1. CH3CCH* -> CH3CC* + H* on δ-Ni2Si(100) with Ni termination, in the b < a < c setting: RPBE//rev-vdW-DF2 forward activation barrier from the adsorbed reactant 1.02 eV, E_TS − E(gas-phase reactant) -0.10 eV
2. CH3C(C)CH/Ru(0001): RPBE//rev-vdW-DF2 (remark: the same calculation in rev-vdW-DF2 missed its lab check) ΔE_form (ref. CH4(g) and H2(g)) 4.30 eV
3. SiF3N(CH3)2 adsorbate on the Si termination of hexagonal MoSi2(10-11): r²SCAN+rVV10//rev-vdW-DF2 (remark: the same calculation in rev-vdW-DF2 missed its lab check on binding energies) ΔG_ads (harmonic approximation, 200 °C, 10 Pa) 0.74 eV, ΔG_ads (harmonic approximation, 300 °C, 10 Pa) 1.00 eV, ΔG_ads (harmonic approximation, 400 °C, 10 Pa) 1.25 eV
4. reaction Al(CH3)3* → Al(CH3)2* + CH3* on Al-terminated θ-CuAl2(001) precovered with 2.2 dmap per nm², 1.83 nm² cell, dmap: 1-dimethylamino-2-propoxide: r²SCAN+rVV10//rev-vdW-DF2 (remark: the same calculation in rev-vdW-DF2 missed its lab check on clean surfaces' barriers; the surface itself rearranges; the layer rearranges into a higher form than its reference, and a lower one may exist; getting through the layer probably has a higher barrier) forward activation barrier from the adsorbed reactant 0.89 eV, E_TS − E(gas-phase reactant) -0.39 eV
5. gaseous Zr(NMe2)4: PBE0-D3(BJ) distance from the central Zr to the ligand N atom 2.047 Å, q(Zr) of the central atom, IAO 1.39 e, q(Zr) of the central atom from Bader analysis 2.39 e
6. bare Mo(110) surface, N atom (bonded to H and 2 C, and to Mo of the surface) of intact adsorbed pyrrole, coverage 0.89 per nm²: r²SCAN on r²SCAN+rVV10 geometries net Bader charge of the nitrogen atom in the ground state -1.22 e, Bader charge on core-ionised N, counting the hole's positive charge -1.21 e, core-hole-induced increase in the adsorbate's Bader electron count (overestimates CT) 0.74
7. amorphous In-Ga oxide (In:Ga = 2:1), In atom (bonded to 6 O; 3.45 Å from the defect) at interstitial H (charge +1; as a hydroxyl; nearest metals In at 2.6 Å, In at 2.6 Å, In at 2.9 Å, In at 3.2 Å and Ga at 3.4 Å): HSE06 on r²SCAN geometries (remark: such values missed their lab check, which had only other elements; a learned potential made the glass) nuclear quadrupole interaction constant C_Q(¹¹⁵In) 176 MHz
8. pristine Cu(110), reaction aniline → C6H6N* + H* (by C-H scission), 1.08 nm² cell: optB88-vdW//r²SCAN+rVV10 (remark: r2SCAN+rVV10 missed its lab check on barriers) reaction barrier from the adsorbed state 1.35 eV, transition-state energy relative to the separated reactants 0.12 eV